DFT results

DFT (r2SCAN) run on Ti (space group P63/mmc), Pb on Ti's site at the top of the slip by 1/3[-12-10] on (10-10) (remark: this method probably overstates the magnetism) finished: distance between lead and its closest atom, for Pb on the site nearest the fault plane = 2.84 Å, distance between Pb and its closest neighboring atom, far from the fault = 2.924 Å